| compound | symmetry | case | functional | remark | result |
|---|---|---|---|---|---|
| amorphous In-Ga-Zn-O (In:Ga:Zn = 2:1:2) | - | O atom (neighbours Ga at 1.87 Å (which has 4 O), Zn at 2.07 Å (5 O), Zn at 2.10 Å (4 O), In at 2.36 Å (5 O); 3.22 Å from the defect) at an O vacancy holding two H (charge 0; as two H on metals; the missing O was bonded to 3 In and 1 Ga; nearest metals Ga at 1.9 Å, In at 2.3 Å, In at 2.6 Å, In at 2.6 Å and Ga at 3.3 Å) | r2SCAN | such values missed their lab check; a learned potential made the glass | quadrupole coupling C_Q of ¹⁷O 3.42 MHz; field-gradient asymmetry η 0.54 |
| BPSG oxide with atomic ratios B/Si = 3/14 and P/Si = 2/14 (simulation cell Si₂₈B₆P₄O₇₅) | - | reaction B-O + HF → B-F + H-O of one molecule with one B-O bond, at one 1.36 Å bond picked for a low transition state, with the attacked B bonded to 3 O, and the leaving O to 1 B and 1 Si at an angle of 139° to the bond | PBE0-D3(BJ) on r2SCAN+rVV10 geometries | the glass is a bond-switching model; the attacked bond doesn't fully break | computed gap of the cell at Γ (at the transition state) 7.82 eV; computed gap of the cell at Γ (in the product) 7.74 eV |
| W_Zr defect in a free-standing 1T-ZrS₂ monolayer | - | - | dielectric-dependent range-separated hybrid r2SCAN | such values missed their lab check | transition level above valence band (0/-1) 1.85 eV; transition level below conduction band (0/-1) 1.01 eV; transition level relative to the vacuum level (0/-1) -5.66 eV |
| clean copper (111) surface | - | reaction Ru(EtCp)2 → Ru(EtCp)* + EtCp* (Ru(EtCp)2 = bis(ethylcyclopentadienyl)ruthenium) at a full inhibitor layer of benzenethiol (bound by PhSH → C6H5S* + ½ H2; 5.4 per nm²), less one molecule per cell,, 1.48 nm² cell, gas at 10 Pa | transition-state theory on rev-vdW-DF2//r2SCAN+rVV10 | not checked against measurements; a surface atom is drawn up, over an unknown barrier; from a constrained structure, not a true saddle; the final products' energy is unknown; with estimated vibrations | log10 of the net rate per site in s⁻¹, ignoring competing reactions (150 °C) -38.9; log10 of the net rate per site in s⁻¹, ignoring competing reactions (250 °C) -31.6; log10 of the net rate per site in s⁻¹, ignoring competing reactions (350 °C) -26.5 |
| β-Si₃N₄(0001) passivated by 6.0 NH₂ and 6.0 NH per nm² | - | etch step (*N)SiF3 + HCOOH(g) → *NH + SiF3(OCHO)(g) (HCOOH breaking the last Si-N back bond; once the site has reacted with 2 HF), 1.50 nm² cell | ωB97M-V//r2SCAN+rVV10 | r2SCAN+rVV10 missed its lab check on barriers | activation barrier (from the adsorbed state) 0.86 eV; transition-state energy (relative to the separated reactants) 0.20 eV; reverse barrier (from an intermediate) 1.19 eV; overall barrier (largest rise from any state to a later one, desorption included) 0.98 eV |
| amorphous In-Ga-Zn-O (In:Ga:Zn = 5:1:6) | - | O atom (bonded to 1 In and 3 Zn; 3.29 Å from the defect) at interstitial H (charge -1; as a hydroxyl; nearest metals Zn at 2.4 Å, In at 2.6 Å, In at 2.8 Å, In at 2.9 Å and In at 3.1 Å) | r2SCAN | such values missed their lab check; a learned potential made the glass; metals trap two of the electrons, and in HSE06 such forms are almost never as stable as charge +1; includes a lasting rearrangement of the glass | quadrupole coupling C_Q of ¹⁷O -1.37 MHz; field-gradient asymmetry η 0.81 |
| freestanding HfO₂ membrane with (110) faces and 2 cation layers, derived from the tetragonal P42/nmc polymorph | - | indexed on a 3.6 × 3.6 × 5.2 Å cell, in-plane lattice relaxed, with areas as cut, bare, held to its symmetry | r2SCAN+rVV10 | not checked against measurements; the film left that phase as it relaxed, and what it became depends on the search | mean bond length of O bound to 4 cations (at the surface) 2.36 Å; mean Bader charge of O bound to 4 cations (at the surface) -1.38 e |
| HBr adsorbed on fluorinated anatase TiO2(101), with 5.2 terminal F and 5.2 bridging F per nm² | - | coverage 0.86 per nm², intact | HSE06-D3//r2SCAN+rVV10 | not checked against measurements | adsorption energy (negative if bound) -0.26 eV |
| wurtzite GaN | P6₃mc, hexagonal | Ru interstitial | DD-RSH-CAM | a lower state may be missing; a charge may not be stable; this method missed its lab check | lowest stable charge -1 e |
| bare Ru(0001) | - | band of the C-C stretch of CH bonded to two C and Ru (mixed with the bend of CH bonded to two C and Ru; the highest in wavenumber of 4 such; 2 modes per cell) at the reacting site after the step aniline → NHPh* + H* (aniline dissociates at a bond to H), 1.0 nm² cell | rev-vdW-DF2 | such values missed their lab check in r2SCAN+rVV10; the product may have lower forms | harmonic wavenumber (intensity-weighted mean) 1422 cm-1 |
| GaAs(100)-(2×2), ending in As dimers with one H each | - | etch step *AsH + HCl(g) → Cl (on 2 Ga) + *AsH-H (HCl splitting its H-Cl bond), 1.28 nm² cell | transition-state theory on RPBE//r2SCAN+rVV10 | not checked against measurements | log10 of the rate of crossing the barrier in s⁻¹ (from the gas at 1 Torr, per free site, 25 °C) -12.5; log10 of the rate of crossing the barrier in s⁻¹ (from the gas at 1 Torr, per free site, 250 °C) -5.8; log10 of the rate of crossing the barrier in s⁻¹ (from the gas at 1 Torr, per free site, 600 °C) -2.1 |
| Σ25 (534)[11-2] symmetric tilt grain boundary in diamond-cubic Si | - | - | PBEsol | not checked against measurements | work of separation 2.49 J/m² |
| EtSH adsorbed on AlN(0001), with NH2 on three in four of the top Al atoms and NH3 on the rest | - | coverage 1.00 per nm², intact | HSE06-D3//r2SCAN+rVV10 | not checked against measurements; the slab has an unscreened polarization field | adsorption energy (negative if bound) -0.42 eV |
| sapphire (Al₂O₃) | - | Sb atom occupying an Al lattice site, net spin 1 μB at charge -3 and 0 μB at charge -4, in a metastable form at charge -4 | DD-r2SCAN | one charge is never the lowest (negative U); an unsure charge correction; such values missed their lab check | emission width at 0 K (hole capture at charge -4) 0.69 eV |
| clean cobalt (0001) surface | - | reaction Ru(EtCp)2 → C14H17Ru* + H* (by C-H scission; Ru(EtCp)2 = bis(ethylcyclopentadienyl)ruthenium) at a full inhibitor layer of acetylacetone (enol) (bound by Hacac → C5H7O2* + ½ H2; 2.7 per nm²), less one molecule per cell,, 1.47 nm² cell, gas at 10 Pa | transition-state theory on r2SCAN+rVV10 | not checked against measurements; an unconfirmed saddle; assumes that the H is carried off; the inhibitors move aside, over an unknown barrier; with estimated vibrations | log10 of the net rate per site in s⁻¹, ignoring competing reactions (150 °C) 2.3; log10 of the net rate per site in s⁻¹, ignoring competing reactions (250 °C) 1.6; log10 of the net rate per site in s⁻¹, ignoring competing reactions (350 °C) 1.2 |
| (0001)-oriented hexagonal La₂O₃ with a hydroxylated surface carrying 10.0 OH sites per nm² | - | surface O atom (bonded to 2 H and 2 La; donating an H bond to O, donating an H bond to S; 0.1 Å above the adsorbate-free surface's top heavy atom) beside reacted EtSH (split into C2H5S (on La) and H (on O)), coverage 0.83 per nm² | r2SCAN ΔSCF on r2SCAN+rVV10 geometries | its lab check passed, but had no case like this; one of several forms of this termination; the surface is metastable, as it has a lower form; other products may be lower; a little less sure, as it converged slowly | core-level O 1s binding energy (from the vacuum level of the adsorbate-free surface, calibrated to one measured line) 535.98 eV |
| an isolated pair of neutral Ca and Zn atoms | - | lowest electronic state found, relative to the separate atoms | scalar-relativistic PBE0 | not checked against measurements | interaction energy (0.2 Å apart) 11103.5 eV; interaction energy (0.25 Å apart) 6778.3 eV; interaction energy (0.3 Å apart) 4361.8 eV; interaction energy (0.35 Å apart) 2958.3 eV; interaction energy (0.4 Å apart) 2103.0 eV; interaction energy (0.45 Å apart) 1542.0 eV |
| a-SiOₓ with x = 1.5 and one extra Cu atom | - | charge +1, mean over cells' lowest sites | r2SCAN | the glass is a bond-switching model | net spin moment 0 μB |
| interstitial S inside the layer of free-standing monolayer GaS | - | - | dielectric-dependent range-separated hybrid r2SCAN | a charge is only barely stable | most stable charge with Fermi level in mid gap 0.00 e; highest stable charge 2 e; lowest stable charge -2 e |
| gaseous MoMe5 | - | name: pentamethylmolybdenum | ωB97M-V//ωB97X-D3(BJ) | - | Mo 4d share of the extra electron's orbital in the relaxed anion 90 %; H 1s share of the extra electron's orbital in the relaxed anion 8 %; root-mean-square radius of the extra electron's orbital in the relaxed anion 1.4 Å |
| the aqueous cleavage of the Si-O bond of Si(OSiH3)(OH)2-OSiH3 (a cluster model of SiO2) by H2PO4⁻ | - | 3 further explicit waters, etchant at 1 mol/L, associative path | PBE0-D3(BJ)/SMD//B3LYP-D4 | this method missed its lab check | Gibbs energy of the reactant complex relative to the separated reactants (25 °C) 5.9 kJ/mol; Gibbs energy of the first transition state relative to the separated reactants (Si-O forms, 25 °C) 47.9 kJ/mol; Gibbs energy of the intermediate relative to the separated reactants (adduct, 25 °C) 36.3 kJ/mol; Gibbs energy of the second transition state relative to the separated reactants (Si-O breaks and H transfer, 25 °C) 53.9 kJ/mol; Gibbs energy of the product complex relative to the separated reactants (25 °C) 5.7 kJ/mol |
| polar orthorhombic (Pca21) ZrO₂ with La on 3.12% of the cation sites and F on 1.56% of the anion sites | - | stress-free, one quasi-random Zr31LaO63F cell, uniform polarization reversal through the tetragonal structure | HSE06 on r2SCAN+rVV10 geometries | - | computed band gap (at the transition state) 5.79 eV |
| the gas-phase dissociation P(OMe)2 → P(OMe) + OCH3 | - | - | ωB97M-V//ωB97X-D3(BJ) | not checked against measurements | bond dissociation energy at 0 K 3.62 eV |
| W at the Σ11 (113)[1-10] symmetric tilt grain boundary in fcc Rh | - | substituting for Rh, 8.35 solute atoms per nm² | r2SCAN | the solute's site lies off the boundary plane | shortest W-Rh distance 2.62 Å; shortest W-W distance 2.69 Å; Bader charge of the W solute 0.92 e; expansion normal to the boundary, relative to the clean one 0.07 Å |